Computed values

r2SCAN+rVV10 gives Pr2(C2O4)3·6H2O (space group P-1, No. 2) (remark: 4f levels left out) a calculated slope of the minimum direct gap vs. ln(V/V0) of 0.35 eV and a bulk modulus of elasticity of 26.9 GPa.
r2SCAN+rVV10 gives F2OTi (space group C2221, No. 20) a calculated slope of the minimum direct gap vs. ln(V/V0) of -1.08 eV and a bulk modulus of elasticity of 48.9 GPa.
r2SCAN+rVV10 predicts that AuBiO3 (space group Pnma, No. 62) has a calculated slope of the minimum direct gap vs. ln(V/V0) of -0.60 eV and a bulk modulus of elasticity of 63.5 GPa.
r²SCAN gives Ba2LaNbO6 (space group Fm-3m, No. 225) a calculated slope of the minimum direct gap vs. ln(V/V0) of -2.83 eV and a bulk modulus of elasticity of 134 GPa.
r2SCAN+U gives Co5Mn3O16 (space group Cm) a calculated slope of the minimum direct gap vs. ln(V/V0) of 1.82 eV, a d ln μ/d ln V of the magnetic moment μ of 0.93 and a bulk modulus of elasticity of 154 GPa.
r2SCAN+rVV10 gives ordered AlSb0.5P0.5 (space group P-4m2, No. 115) a calculated slope of the minimum direct gap vs. ln(V/V0) of 0.90 eV and a bulk modulus of elasticity of 71.5 GPa.
r2SCAN+U gives Mn3O12P3Pb (space group Imma, No. 74) a calculated slope of the minimum direct gap vs. ln(V/V0) of -1.14 eV, a d ln μ/d ln V of the magnetic moment μ of 0.11 and a bulk modulus of elasticity of 107 GPa.
r²SCAN gives Mg2HfSnN4 (space group P2/m) a calculated slope of the minimum direct gap vs. ln(V/V0) of -7.56 eV and a bulk modulus of elasticity of 184 GPa.
r²SCAN gives CaBi2O3(TeO3) (space group R3) a calculated slope of the minimum direct gap vs. ln(V/V0) of 3.03 eV and a bulk modulus of elasticity of 30.4 GPa.
r²SCAN gives ordered Mg0.5Zn0.5Co2S4 (space group F-43m, No. 216) a calculated slope of the minimum direct gap vs. ln(V/V0) of 0.56 eV and a bulk modulus of elasticity of 111 GPa.
r2SCAN+U gives Ag2BaMnO8V2 (space group P-3, No. 147) a calculated slope of the minimum direct gap vs. ln(V/V0) of 4.16 eV, a d ln μ/d ln V of the magnetic moment μ of -0.05 and a bulk modulus of elasticity of 86.0 GPa.
r2SCAN+rVV10 predicts that BaGe3S9Sr2 (space group P-1, No. 2) has a calculated slope of the minimum direct gap vs. ln(V/V0) of -1.47 eV and a bulk modulus of elasticity of 26.6 GPa.
r2SCAN+rVV10 gives CH4N3Rb (space group Pnma, No. 62) a calculated slope of the minimum direct gap vs. ln(V/V0) of -5.69 eV and a bulk modulus of elasticity of 28.3 GPa.
r²SCAN predicts that RbCO2N4 (space group C2/c) has a calculated slope of the minimum direct gap vs. ln(V/V0) of 0.41 eV and a bulk modulus of elasticity of 18.4 GPa.
r²SCAN predicts that O2Se2SnSr2 (space group C2/m, No. 12) has a calculated slope of the minimum direct gap vs. ln(V/V0) of -2.12 eV and a bulk modulus of elasticity of 56.3 GPa.
r2SCAN+rVV10 predicts that CsErTe3Zn (space group Cmcm, No. 63) (remark: 4f levels left out) has a calculated slope of the minimum direct gap vs. ln(V/V0) of 1.00 eV and a bulk modulus of elasticity of 22.3 GPa.
r2SCAN+rVV10 predicts that C10H6Cl6HgN2 (space group P-4b2, No. 117) has a calculated slope of the minimum direct gap vs. ln(V/V0) of 2.00 eV and a bulk modulus of elasticity of 14.2 GPa.
r²SCAN predicts that K2Zn(SO4)2·6H2O (space group P21/c) has a calculated slope of the minimum direct gap vs. ln(V/V0) of -4.00 eV and a bulk modulus of elasticity of 28.1 GPa.
r2SCAN+rVV10 gives Mo3S4Se2 (space group P-6m2, No. 187) a calculated slope of the minimum direct gap vs. ln(V/V0) of -1.58 eV and a bulk modulus of elasticity of 35.5 GPa.
r²SCAN gives FGaO2Sn (space group P4mm, No. 99) a calculated slope of the minimum direct gap vs. ln(V/V0) of -1.00 eV.
r2SCAN+U predicts that Mn5O8 (space group C2/m) has a calculated slope of the minimum direct gap vs. ln(V/V0) of 2.45 eV, a d ln μ/d ln V of the magnetic moment μ of 0.32 and a bulk modulus of elasticity of 155 GPa.
r2SCAN+U gives Co2Mn3Fe(PO4)6 (space group P1) a calculated slope of the minimum direct gap vs. ln(V/V0) of -1.03 eV, a d ln μ/d ln V of the magnetic moment μ of 0.21 and a bulk modulus of elasticity of 147 GPa.
r2SCAN+U predicts that Fe3O13P3Sr (space group P21/m, No. 11) has a calculated slope of the minimum direct gap vs. ln(V/V0) of -3.18 eV, a d ln μ/d ln V of the magnetic moment μ of 0.05 and a bulk modulus of elasticity of 88.1 GPa.
r²SCAN gives ZrMo2O8 (space group C2/c) a calculated slope of the minimum direct gap vs. ln(V/V0) of -1.65 eV and a bulk modulus of elasticity of 94.8 GPa. Experiment gives ZrMo2O8 (ε) a bulk modulus of 74 GPa.